Computed values

HSE06 run on HfSiO4 (space group I41/amd), N-Si pair (N_{O}–Si_{Hf}), charge -2, spin 1/2, about C1 symmetry, nucleus: Hf with 7 O at 2.12 to 2.29 Å and 1 N at 2.15 Å, 3.05 Å from the atom with the most spin finished: Voronoi spin population of the atom = 0.003 electrons, atomic d spin population ρ_d (PAW sphere) = 0.002 electrons